{"formula": "MgTiTa2O8", "sg": "C2, no. 5", "case": "neutral tantalum vacancy (V_Ta) (6-fold site), 24-atom host supercell, chemical potentials taken from the elemental phases", "xc": "SevenNet-l3i5 (machine-learned potential)", "formation energy E_f [eV]": 15.59}